At the the study of adsorption in HSE06+D4 (starting from r²SCAN+rVV10's structures) level, Rb2NaSbSe4(110) surface [#121] shows a ΔE_ads of H (HSE06-D4) of 0.69 eV.